Simulation summary

Task: estimate the HSE06 on r2SCAN geometries result for interstitial H at the Lomer edge dislocation in C (space group Fd-3m) (Burgers vector 1/2⟨110⟩, line along ⟨110⟩, glide plane (001), core structure: 5/7 ring, one defect per 10.1 Å of line) (remark: the same calculation in r2SCAN missed its lab check in Si; the crystal between the cell's cores is strongly sheared).
Answer: defect–dislocation interaction energy at defect charge q = 0, with attraction counted as positive 4.04 eV, defect–dislocation interaction energy at defect charge q = +1, with attraction counted as positive 3.14 eV and defect–dislocation interaction energy at defect charge q = -1, with attraction counted as positive 4.96 eV

Task: estimate the LAK on r2SCAN geometries result for an O atom (bonded to 4 Zn; 3.68 Å from the defect) at interstitial H (charge -1; as a hydroxyl; nearest metals Zn at 2.3 Å, Zn at 2.3 Å, Zn at 2.4 Å, Zn at 2.4 Å and Zn at 2.5 Å) in amorphous Ga-Zn oxide (Ga:Zn = 1:5) (remark: such values missed their lab check; a learned potential made the glass; it may ionize in a larger cell; metals trap two of the electrons, and in HSE06 such forms are almost never as stable as charge +1; includes a lasting rearrangement of the glass; the sign means little, as η is near 1).
Answer: ¹⁷O C_Q 1.73 MHz

Task: estimate the r2SCAN-D4//ωB97X-D3(BJ) result for the gas-phase dissociative ionization e⁻ + LaCp2Br → LaCp2 + Br⁺ + 2 e⁻ (remark: not checked against measurements).
Answer: thermochemical threshold at 0 K 16.52 eV

Q: What does optB88-vdW//rev-vdW-DF2 give for AlH3(N(CH3)3) adsorbed on Al-terminated Al3Ti(110) precovered with 3.6 N(CH3)2 per nm² (1.4 nm² cell) (remark: the same calculation in rev-vdW-DF2 missed its lab check on clean surfaces; an adsorbed state may be short-lived; it may split as it lands)?
A: The adsorption energy E$_{ads}$ (negative = bound) is -0.70 eV.

Task: estimate the HSE06 result for the complex formed by B replacing Si and C replacing Si (BSi–CSi) in beta-silicon nitride (spin-polarized, total moment 1 μB at charge state 0 and 0 μB at charge state -1, not the lowest-energy structure but a metastable one at charge state -1) (remark: the pair isn't bound at some charges; such values missed their lab check).
Answer: reorganisation energy λ for q = 0, starting at the q = -1 equilibrium geometry 0.87 eV, electron–phonon coupling strength (Huang–Rhys factor) in charge state 0, from the geometry of charge state -1 12, effective phonon energy ħΩ in charge state 0, along the 0/-1 configuration coordinate 64 meV, reorganisation energy λ for q = -1, starting at the q = 0 equilibrium geometry 0.95 eV, electron–phonon coupling strength (Huang–Rhys factor) in charge state -1, from the geometry of charge state 0 12 and effective phonon energy ħΩ in charge state -1, along the 0/-1 configuration coordinate 70 meV

Task: estimate the r2SCAN result for a Ga atom (bonded to 4 O; 3.06 Å from the defect) at an O vacancy holding one H (charge -1; as H on metal; the missing O was bonded to 2 In, 1 Ga and 1 Zn; nearest metals In at 1.8 Å, In at 2.2 Å, Ga at 2.4 Å, Zn at 2.8 Å and Zn at 3.4 Å) in amorphous In-Ga-Zn-O (In:Ga:Zn = 2:1:3) (remark: such values missed their lab check; a learned potential made the glass; it may ionize in a larger cell; metals trap two of the electrons, and in HSE06 such forms are almost never as stable as charge +1; includes a lasting rearrangement of the glass).
Answer: ⁷¹Ga quadrupole coupling C_Q (eQV_zz/h) -8.9 MHz and electric field gradient asymmetry parameter 0.53

Task: estimate the r2SCAN+rVV10 result for a surface Si atom (bonded to 3 Si, and to I of the adsorbate; 1.9 Å below the adsorbate-free surface's top heavy atom) beside reacted TiI4 (split into ClI3Ti (with Cl from the slab, with no bond to the surface) and I (on Si)) on dimerized Si(100) (2×1) with a monolayer of Cl, one on each dimer atom (θ = 0.85 nm⁻²) (remark: other products may be lower).
Answer: shortest Si-Si bond distance 2.36 angstrom, longest Si-Si bond distance 2.42 angstrom and r(Si_surf–I_ads) 2.45 angstrom

Task: estimate the DD-r2SCAN result for the complex formed by an Al substitutional and a Bi substitutional (AlGe–BiGe) in Ge (germanium) (most favourable atomic arrangement for each defect charge).
Answer: lowest principal value of the force dipole tensor at defect charge q = 0 (positive when it dilates the crystal) 7.9 eV, second-largest principal component of the elastic dipole tensor for charge state 0 (positive if the defect expands the lattice) 8.5 eV and P$_{1}$ in the 0 charge state (elastic dipole principal values ordered P$_{1}$ ≥ P$_{2}$ ≥ P$_{3}$, positive for dilatation of the crystal) 8.5 eV

Q: What does r2SCAN with HSE06 band edges give for Sc replacing Ga (ScGa) in cubic ordered Ga$_{0.875}$Al$_{0.125}$As (space group F$\bar{4}$3m) (ordered alloy, 24g site, 4 As neighbours at a mean 2.46 Å)?
A: The only thermodynamically stable charge state is 0.00 e.

Task: estimate the r2SCAN+rVV10 result for the band of the Hf-N stretch of N bonded to two C and Hf (mixed with the torsion of CH3 bonded to N; the lower in wavenumber of 2 such; one mode per cell) at the reacting site after the step Hf(NMe2)4 → Hf(NMe2)3* + NMe2* on Ru(0001) + 1/4 ML O (hcp hollows, 2×2) (cell covering 1.0 square nanometres) (remark: not checked against measurements; the product may have lower forms).
Answer: integrated IR absorption intensity per cell, polarised along the surface normal 1.3 km/mol

Task: estimate the DD-RSH-CAM result for interstitial As (As$_\text{i}$) in cubic ordered Mg$_{0.75}$Cd$_{0.25}$Te (space group P$\bar{4}$3m) (ordered alloy) (remark: a lower state may be missing; a further charge may be stable; this method missed its lab check).
Answer: minimum stable charge state -1 e

Task: estimate the HSE06 on r2SCAN geometries result for an In atom (bonded to 6 O; 2.96 Å from the defect) at interstitial H (charge -1; as a hydroxyl; nearest metals In at 2.5 Å, In at 2.5 Å, In at 2.8 Å, In at 3.0 Å and In at 3.3 Å) in amorphous indium gallium oxide with an atomic In:Ga ratio of 3:1 (remark: such values missed their lab check, which had only other elements; a learned potential made the glass; it may ionize in a larger cell; metals trap two of the electrons, and in HSE06 such forms are almost never as stable as charge +1; includes a lasting rearrangement of the glass).
Answer: ¹¹⁵In quadrupolar coupling constant C_Q -119 MHz